SrMg4AgZn2 (R-3m)
functional: LDA
DOS near EF (about ±0.4 eV): 0.432 states/eV per atom

Al2TeSe4 (I4/m), (101) surface, 9.7 Å film
functional: HSE06
calculated band-gap energy: 2.34 eV

Sn₂Ga₃PtCa₃ (P31m, #157), Zn-for-Sn substitution (Zn_Sn), substitution level 1/6
functional: r2SCAN+D3(BJ)-ATM
DOS near EF (about ±0.4 eV): 0.367 states/eV per atom

ordered In₀.₅Ga₀.₅Se (Pmma, #51)
functional: PET-MAD-S 1.6+D3(BJ) (machine-learned potential)
enthalpy of formation: -0.66 eV atom⁻¹

CdCl2-type CoCl₂
functional: r2SCAN
magnetic moment per atom: 1.00 Bohr magnetons per atom

BaTeS₃ (Pnma, #62)
functional: RS-DDH
calculated maximum gap around the Fermi energy: 3.078 eV
calculated HOMO-LUMO gap: 3.078 eV

BiSn₅Mg₆ (C2/m, #12), neutral Sn vacancy (V_Sn) (site 1 of 3), 24-atom host supercell
functional: r2SCAN
DOS near EF (about ±0.4 eV): 0.385 states/eV per atom

HgZnS2 (Pmn21), (100) surface, 9.8 Å film
functional: Stillinger-Weber (force field)
surface energy γ: 0.88 J m⁻²